formula	system	functional	remark	bond dissociation energy at 0 K [eV]
homolytic Zn–allyl bond cleavage in gas-phase Zn(allyl)	-	ωB97M-V//ωB97X-D3(BJ)	not checked against measurements	0.03
Si$_{2}$H$_{3}$ → SiH$_{2}$Si + H (gas phase)	parent molecule: disilenyl radical	r2SCAN-D4//ωB97X-D3(BJ)	not checked against measurements	2.92